Formula	Space group	System	Functional	Remark	Result
β-Ga2O3	C2/m	S on O's site, threefold (two octahedral Ga neighbors) O site, neutral, 1e20 defects/cm³	PBEsol (partly with r²SCAN force constants) + T-matrix and Boltzmann transport	the same calculation in r2SCAN missed its lab check	⟨τph-def⁻¹⟩ at 1.5 THz (IFC perturbation only) 0.44 ns⁻¹; ⟨τph-def⁻¹⟩ at 2 THz (IFC perturbation only) 2.4 ns⁻¹; ⟨τph-def⁻¹⟩ at 3 THz (IFC perturbation only) 15 ns⁻¹; ⟨τph-def⁻¹⟩ at 4 THz (IFC perturbation only) 46 ns⁻¹; ⟨τph-def⁻¹⟩ at 6 THz (IFC perturbation only) 49 ns⁻¹
wurtzite AlN	P63mc, #186	Na interstitial (Na_i), charge state +1, free-carrier scattering neglected, defect concentration 1 × 10²⁰ cm⁻³	r²SCAN + T-matrix and Boltzmann transport	this method missed its lab check on dopants that give free carriers; the defect's scattering is probably a little low	⟨τph-def⁻¹⟩ at 2 THz (IFC perturbation only) 0.14 ns⁻¹; ⟨τph-def⁻¹⟩ at 3 THz (IFC perturbation only) 0.72 ns⁻¹; ⟨τph-def⁻¹⟩ at 4 THz (IFC perturbation only) 2.3 ns⁻¹; ⟨τph-def⁻¹⟩ at 6 THz (IFC perturbation only) 19 ns⁻¹; ⟨τph-def⁻¹⟩ at 8 THz (IFC perturbation only) 93 ns⁻¹; ⟨τph-def⁻¹⟩ at 12 THz (IFC perturbation only) 130 ns⁻¹
B4 ZnO	-	Sb atom occupying a Zn lattice site (Sb_Zn), charge state +1, free-carrier scattering neglected, defect concentration 1 × 10²⁰ cm⁻³	r²SCAN + T-matrix and Boltzmann transport	this method missed its lab check on dopants that give free carriers; the defect's scattering is probably a little low; the longest shear waves are probably too slow	⟨τph-def⁻¹⟩ at 0.5 THz (IFC perturbation only) 0.59 ns⁻¹; ⟨τph-def⁻¹⟩ at 1 THz (IFC perturbation only) 11 ns⁻¹
zinc-blende InAs	F-43m	Fe on In's site, neutral, 5 unpaired electrons, 1e20 defects/cm³	r²SCAN + T-matrix and Boltzmann transport	this method missed its lab check; leaves out scattering by the defect's spin or reorientation; the host's gap nearly or wholly closes in this functional	⟨τph-def⁻¹⟩ at 0.5 THz (IFC perturbation only) 0.031 ns⁻¹; ⟨τph-def⁻¹⟩ at 1 THz (IFC perturbation only) 0.89 ns⁻¹; ⟨τph-def⁻¹⟩ at 1.5 THz (IFC perturbation only) 12 ns⁻¹; ⟨τph-def⁻¹⟩ at 2 THz (IFC perturbation only) 33 ns⁻¹
3C-SiC	-	B interstitial (B_i), charge state +3, free-carrier scattering neglected, defect concentration 1 × 10²⁰ cm⁻³	HSE06 (partly with r²SCAN force constants) + T-matrix and Boltzmann transport	the same calculation in r2SCAN missed its lab check on dopants that give free carriers; the defect's scattering is probably a little low	⟨τph-def⁻¹⟩ at 2 THz (IFC perturbation only) 0.014 ns⁻¹; ⟨τph-def⁻¹⟩ at 3 THz (IFC perturbation only) 0.097 ns⁻¹; ⟨τph-def⁻¹⟩ at 4 THz (IFC perturbation only) 0.44 ns⁻¹; ⟨τph-def⁻¹⟩ at 6 THz (IFC perturbation only) 4.8 ns⁻¹; ⟨τph-def⁻¹⟩ at 8 THz (IFC perturbation only) 43 ns⁻¹; ⟨τph-def⁻¹⟩ at 12 THz (IFC perturbation only) 120 ns⁻¹
diamond cubic Si	Fd-3m	O on Si's site, neutral, O relaxed off the site, like an interstitial beside a vacancy, 1e20 defects/cm³	PBEsol (partly with r²SCAN force constants) + T-matrix and Boltzmann transport	the same calculation in r2SCAN missed its lab check; from a small supercell, whose images affect the defect strongly	⟨τph-def⁻¹⟩ at 1 THz (IFC perturbation only) 1.6 ns⁻¹; ⟨τph-def⁻¹⟩ at 1.5 THz (IFC perturbation only) 35 ns⁻¹; ⟨τph-def⁻¹⟩ at 2 THz (IFC perturbation only) 210 ns⁻¹; ⟨τph-def⁻¹⟩ at 3 THz (IFC perturbation only) 130 ns⁻¹; ⟨τph-def⁻¹⟩ at 4 THz (IFC perturbation only) 120 ns⁻¹; ⟨τph-def⁻¹⟩ at 6 THz (IFC perturbation only) 120 ns⁻¹
zinc-blende GaAs	-	O interstitial (O_i), charge state -2, free-carrier scattering neglected, defect concentration 1 × 10²⁰ cm⁻³	r²SCAN + T-matrix and Boltzmann transport	this method missed its lab check on dopants that give free carriers; the defect's scattering is probably a little low	⟨τph-def⁻¹⟩ at 0.5 THz (IFC perturbation only) 0.064 ns⁻¹; ⟨τph-def⁻¹⟩ at 1 THz (IFC perturbation only) 1.2 ns⁻¹; ⟨τph-def⁻¹⟩ at 1.5 THz (IFC perturbation only) 9.1 ns⁻¹; ⟨τph-def⁻¹⟩ at 2 THz (IFC perturbation only) 79 ns⁻¹; ⟨τph-def⁻¹⟩ at 3 THz (IFC perturbation only) 65 ns⁻¹; ⟨τph-def⁻¹⟩ at 4 THz (IFC perturbation only) 66 ns⁻¹
hexagonal GaN	-	Er atom occupying a Ga lattice site (Er_Ga), defect conc. 1E20/cm³, charge 0	PBEsol (partly with r²SCAN force constants) + T-matrix and Boltzmann transport	the same calculation in r2SCAN missed its lab check; from a small supercell, whose images affect the defect strongly	⟨τph-def⁻¹⟩ at 1 THz (IFC perturbation only) 0.16 ns⁻¹; ⟨τph-def⁻¹⟩ at 1.5 THz (IFC perturbation only) 0.89 ns⁻¹; ⟨τph-def⁻¹⟩ at 2 THz (IFC perturbation only) 3.4 ns⁻¹; ⟨τph-def⁻¹⟩ at 3 THz (IFC perturbation only) 39 ns⁻¹; ⟨τph-def⁻¹⟩ at 4 THz (IFC perturbation only) 68 ns⁻¹; ⟨τph-def⁻¹⟩ at 6 THz (IFC perturbation only) 16 ns⁻¹
zinc-blende InP	F-43m, #216	Hf atom occupying an In lattice site (Hf_In), charge state +1, free-carrier scattering neglected, defect concentration 1 × 10²⁰ cm⁻³	r²SCAN + T-matrix and Boltzmann transport	this method missed its lab check on dopants that give free carriers; the defect's scattering is probably a little low	⟨τph-def⁻¹⟩ at 0.5 THz (IFC perturbation only) 0.038 ns⁻¹; ⟨τph-def⁻¹⟩ at 1 THz (IFC perturbation only) 0.97 ns⁻¹; ⟨τph-def⁻¹⟩ at 1.5 THz (IFC perturbation only) 9.9 ns⁻¹; ⟨τph-def⁻¹⟩ at 2 THz (IFC perturbation only) 30 ns⁻¹; ⟨τph-def⁻¹⟩ at 3 THz (IFC perturbation only) 37 ns⁻¹
C	Fd-3m, #227	substitutional H dopant (H_C), off-centre H configuration, q = +1, n_def = 1 × 10^20 cm^-3, phonon–electron scattering omitted	r²SCAN + T-matrix and Boltzmann transport	this method missed its lab check on dopants that give free carriers	⟨τph-def⁻¹⟩ at 4 THz (IFC perturbation only) 0.57 ns⁻¹; ⟨τph-def⁻¹⟩ at 6 THz (IFC perturbation only) 3.8 ns⁻¹; ⟨τph-def⁻¹⟩ at 8 THz (IFC perturbation only) 34 ns⁻¹; ⟨τph-def⁻¹⟩ at 12 THz (IFC perturbation only) 99 ns⁻¹; ⟨τph-def⁻¹⟩ at 16 THz (IFC perturbation only) 180 ns⁻¹; ⟨τph-def⁻¹⟩ at 24 THz (IFC perturbation only) 120 ns⁻¹
zinc-blende AlAs	-	Be atom occupying an Al lattice site (Be_Al), charge state -1, free-carrier scattering neglected, defect concentration 1 × 10²⁰ cm⁻³	r²SCAN + T-matrix and Boltzmann transport	this method missed its lab check on dopants that give free carriers; the defect's scattering is probably a little low	⟨τph-def⁻¹⟩ at 0.5 THz (IFC perturbation only) 0.00037 ns⁻¹; ⟨τph-def⁻¹⟩ at 1 THz (IFC perturbation only) 0.0099 ns⁻¹; ⟨τph-def⁻¹⟩ at 1.5 THz (IFC perturbation only) 0.083 ns⁻¹; ⟨τph-def⁻¹⟩ at 2 THz (IFC perturbation only) 0.38 ns⁻¹; ⟨τph-def⁻¹⟩ at 3 THz (IFC perturbation only) 5.7 ns⁻¹; ⟨τph-def⁻¹⟩ at 4 THz (IFC perturbation only) 3.5 ns⁻¹
β-Si3N4	P63/m, #176	Sn atom occupying a Si lattice site (Sn_Si), charge state -2, off-site Sn (interstitial–vacancy-like), free-carrier scattering neglected, defect concentration 1×10²⁰ cm⁻³	HSE06 (partly with r²SCAN force constants) + T-matrix and Boltzmann transport	the same calculation in r2SCAN missed its lab check on dopants that give free carriers; the defect's scattering is probably a little low; this method makes the pure crystal's conductivity far too high	⟨τph-def⁻¹⟩ at 2 THz (IFC perturbation only) 1.1 ns⁻¹; ⟨τph-def⁻¹⟩ at 3 THz (IFC perturbation only) 17 ns⁻¹; ⟨τph-def⁻¹⟩ at 4 THz (IFC perturbation only) 20 ns⁻¹; ⟨τph-def⁻¹⟩ at 6 THz (IFC perturbation only) 180 ns⁻¹; ⟨τph-def⁻¹⟩ at 8 THz (IFC perturbation only) 180 ns⁻¹; ⟨τph-def⁻¹⟩ at 12 THz (IFC perturbation only) 170 ns⁻¹
baddeleyite-type HfO2	-	Fe interstitial (Fe_i), defect density 1e20 cm-3, +3 charge state, 3 unpaired spins, electron-phonon scattering not included	PBEsol (partly with r²SCAN force constants) + T-matrix and Boltzmann transport	the same calculation in r2SCAN missed its lab check on dopants that give free carriers; the defect's scattering is probably a little low; leaves out scattering by the defect's spin or reorientation; the host's anharmonic force constants fit less well than usual	⟨τph-def⁻¹⟩ at 1.5 THz (IFC perturbation only) 6.7 ns⁻¹; ⟨τph-def⁻¹⟩ at 2 THz (IFC perturbation only) 21 ns⁻¹; ⟨τph-def⁻¹⟩ at 3 THz (IFC perturbation only) 70 ns⁻¹; ⟨τph-def⁻¹⟩ at 4 THz (IFC perturbation only) 100 ns⁻¹; ⟨τph-def⁻¹⟩ at 6 THz (IFC perturbation only) 120 ns⁻¹; ⟨τph-def⁻¹⟩ at 8 THz (IFC perturbation only) 120 ns⁻¹
cubic BAs	F-43m, #216	Si atom occupying an As lattice site (Si_As), charge state -1, free-carrier scattering neglected, defect concentration 1 × 10²⁰ cm⁻³	PBEsol (partly with r²SCAN force constants) + T-matrix and Boltzmann transport	the same calculation in r2SCAN missed its lab check on dopants that give free carriers	⟨τph-def⁻¹⟩ at 1.5 THz (IFC perturbation only) 0.0029 ns⁻¹; ⟨τph-def⁻¹⟩ at 2 THz (IFC perturbation only) 0.011 ns⁻¹; ⟨τph-def⁻¹⟩ at 3 THz (IFC perturbation only) 0.096 ns⁻¹; ⟨τph-def⁻¹⟩ at 4 THz (IFC perturbation only) 1.3 ns⁻¹; ⟨τph-def⁻¹⟩ at 6 THz (IFC perturbation only) 2.8 ns⁻¹; ⟨τph-def⁻¹⟩ at 8 THz (IFC perturbation only) 4.2 ns⁻¹
ZnInGaO4	R3m, #160	P atom occupying a Ga lattice site (P_Ga), ordered approximant, net defect charge +2 e, 1×10²⁶ defects/m³, e-ph scattering omitted	r²SCAN + T-matrix and Boltzmann transport	this method missed its lab check on dopants that give free carriers; the defect's scattering is probably a little low; the real, disordered material conducts heat much less well	⟨τph-def⁻¹⟩ at 0.5 THz (IFC perturbation only) 0.017 ns⁻¹; ⟨τph-def⁻¹⟩ at 1 THz (IFC perturbation only) 0.22 ns⁻¹; ⟨τph-def⁻¹⟩ at 1.5 THz (IFC perturbation only) 1.0 ns⁻¹; ⟨τph-def⁻¹⟩ at 2 THz (IFC perturbation only) 3.9 ns⁻¹; ⟨τph-def⁻¹⟩ at 3 THz (IFC perturbation only) 42 ns⁻¹; ⟨τph-def⁻¹⟩ at 4 THz (IFC perturbation only) 55 ns⁻¹
c-BN	-	Si atom occupying a N lattice site (Si_N), charge state -1, free-carrier scattering neglected, defect concentration 1 × 10²⁰ cm⁻³	HSE06 (partly with r²SCAN force constants) + T-matrix and Boltzmann transport	the same calculation in r2SCAN missed its lab check on dopants that give free carriers; the defect's scattering is probably a little low	⟨τph-def⁻¹⟩ at 3 THz (IFC perturbation only) 0.045 ns⁻¹; ⟨τph-def⁻¹⟩ at 4 THz (IFC perturbation only) 0.15 ns⁻¹; ⟨τph-def⁻¹⟩ at 6 THz (IFC perturbation only) 0.82 ns⁻¹; ⟨τph-def⁻¹⟩ at 8 THz (IFC perturbation only) 3.0 ns⁻¹; ⟨τph-def⁻¹⟩ at 12 THz (IFC perturbation only) 23 ns⁻¹; ⟨τph-def⁻¹⟩ at 16 THz (IFC perturbation only) 120 ns⁻¹